Simulation summary

| Formula | Symmetry | Method | Remark | Result |
|---|---|---|---|---|
| CsBaTmCl6 | P-31c | HSE06 hybrid DFT | 4f levels left out | calculated smallest valence-to-conduction band separation at the same k-point 6.82 eV |
| BaI2·2H2O | #15 | GW (G₀W₀@r²SCAN) | - | calculated smallest valence-to-conduction band separation at the same k-point 6.03 eV; QP weight at the VBM 0.81; CBM quasiparticle weight Z 0.85; calculated Eg^SOC 5.79 eV; calculated SOC-corrected minimum direct gap 5.79 eV |